Calculated properties

With LAK on r²SCAN geometries, we obtain for a Ga atom (bonded to 5 O; 3.52 Å from the defect) at interstitial H (charge -1; as H on metal; nearest metals In at 1.8 Å, Ga at 1.9 Å, Ga at 2.6 Å, In at 2.7 Å and Ga at 3.2 Å) in amorphous In-Ga oxide (In:Ga = 1:2) (remark: such values missed their lab check; a learned potential made the glass; usually not the lowest form at this charge) a ⁷¹Ga quadrupole coupling constant (C_Q) of -10.7 MHz. Calculations on a Ga atom (bonded to 4 O at 1.79 to 1.96 Å) in amorphous In-Ga-Zn oxide (In:Ga:Zn = 1:4:1) (defect-free, quenched sample 7) with HSE06 on r²SCAN geometries (remark: such values missed their lab check; a learned potential made the glass) yield a ⁷¹Ga quadrupole coupling constant (C_Q) of 30.3 MHz. With HSE06 on r²SCAN geometries, we obtain for a Ga atom (bonded to 4 O; 3.66 Å from the defect) at an O vacancy (charge 0; the missing O was bonded to 3 Ga; nearest metals Ga at 1.5 Å, Ga at 1.6 Å, Ga at 2.8 Å, Ga at 3.1 Å and Ga at 3.7 Å) in amorphous Ga-Zn mixed oxide with a molar Ga-to-Zn ratio of 5:1 (remark: such values missed their lab check; a learned potential made the glass) a ⁷¹Ga quadrupole coupling constant (C_Q) of 16.0 MHz. With r²SCAN, we obtain for a Ga atom (bonded to 4 O at 1.83 to 1.95 Å) in amorphous In-Ga-Zn oxide (In:Ga:Zn = 3:2:1) (defect-free, quenched sample 8) (remark: such values missed their lab check; a learned potential made the glass) a ⁷¹Ga quadrupole coupling constant (C_Q) of 23.9 MHz and an EFG asymmetry parameter η of 0.71. Calculations on a Ga atom (bonded to 4 O; 3.20 Å from the defect) at interstitial H (charge -1; as a hydroxyl; nearest metals Ga at 2.6 Å, Ga at 2.6 Å, Ga at 2.7 Å, Ga at 2.8 Å and Ga at 3.0 Å) in amorphous In-Ga oxide (In:Ga = 1:5) with LAK on r²SCAN geometries (remark: such values missed their lab check; a learned potential made the glass; metals trap two of the electrons, and in HSE06 such forms are almost never as stable as charge +1; includes a lasting rearrangement of the glass) yield a ⁷¹Ga quadrupole coupling constant (C_Q) of -16.3 MHz. With HSE06 on r²SCAN geometries, we obtain for a Ga atom (bonded to 4 O at 1.85 to 1.91 Å) in amorphous Ga-Zn oxide (Ga:Zn = 2:1) (defect-free, quenched sample 8) (remark: such values missed their lab check; a learned potential made the glass) a ⁷¹Ga quadrupole coupling constant (C_Q) of 23.9 MHz. With HSE06 on r²SCAN geometries, we obtain for a Ga atom (bonded to 4 O at 1.82 to 1.89 Å) in am-Ga2O3 (sample 5, generated by quenching, no defect introduced) (remark: such values missed their lab check; a learned potential made the glass) a ⁷¹Ga quadrupole coupling constant (C_Q) of 19.6 MHz. Calculations on a Ga atom (bonded to 4 O; 3.30 Å from the defect) at interstitial H (charge -1; as a hydroxyl; nearest metals Ga at 2.3 Å, In at 2.7 Å, In at 2.8 Å, In at 3.1 Å and Ga at 3.2 Å) in amorphous mixed oxide of indium, gallium and zinc in the atomic proportions 2:3:1 with HSE06 on r²SCAN geometries (remark: such values missed their lab check; a learned potential made the glass; it may ionize in a larger cell; metals trap two of the electrons, and in HSE06 such forms are almost never as stable as charge +1) yield a ⁷¹Ga quadrupole coupling constant (C_Q) of 19.6 MHz.